Compound; Symmetry; Theory; Result
CuLaSn; F-43m; r2SCAN; states at the Fermi level 0.065 per eV per atom
S16Ti9Zn; Pc; HSE06; sizes of the largest moments within atomic spheres (Ti) 0.70 μB
Na2(NH3)3BC3N3; Cmc2_1; r2SCAN+rVV10 shifted to the HSE06 gap; "refractive index at 589 nm (along a) 1.84; refractive index at 589 nm (along b) 1.74; refractive index at 589 nm (along c) 1.66"
C28H34CuN4O6; P-1; r2SCAN+rVV10; "field gradient Vzz (Cu) -8.06 ×10²¹ V/m²; field gradient's asymmetry (Cu) 0.43; quadrupole coupling size (Cu) 42.9 MHz; highest NQR line (Cu) 22.1 MHz"
RbNa2PSe4; P-421c; r2SCAN+rVV10; "electron density of states mass 0.64 m_e; effective density of conduction states at 300 K 1.3e+19 per cm³; distance to the next conduction band 0.88 eV; hole mass 2.0 m_e; hole density of states mass 2.0 m_e; effective density of valence states at 300 K 7e+19 per cm³"
F2Yb; P4_2/mnm; r2SCAN; "electrons per atom (filled shells, Yb 5d) 0.6; band centre from the Fermi level (filled shells, Yb 5d) -8.85 eV; electrons per atom (filled shells, Yb 4f) 13.9; band centre from the Fermi level (filled shells, Yb 4f) -0.21 eV; electrons per atom (filled shells, F 2p) 5.6; band centre from the Fermi level (filled shells, F 2p) -8.53 eV"
La4Mg7Si6; C2/m; r2SCAN; energy of formation -0.52 eV/atom
Ca2CoNbO6; P2_1/c; r2SCAN+U; bulk modulus 192 GPa
Ca8MgPd2; C2/m; r2SCAN; "reflectance (450 nm) 54 %; reflectance (550 nm) 69 %; reflectance (633 nm) 73 %; reflectance (650 nm) 74 %"
AuPSi; R3m; r2SCAN; "gap slope with pressure -1.9 meV/GPa; calculated gap slope with log volume 0.15 eV; calculated least direct gap slope with log volume 3.40 eV; hydrostatic bulk modulus 77.9 GPa"
BaP2S8U; P4_2/mbc; r2SCAN+rVV10; "effective density of valence states at 300 K 5.2e+20 per cm³; distance to the next valence band of its spin 0.00 eV; distance to the valence top of the other spin 0.66 eV"
Co2HfSc2; C2/c; r2SCAN; "states at the Fermi level per eV per atom of its element (Sc 3d) 0.62; states at the Fermi level per eV per atom of its element (Hf 5d) 0.86; states at the Fermi level per eV per atom of its element (Co 3d) 0.52"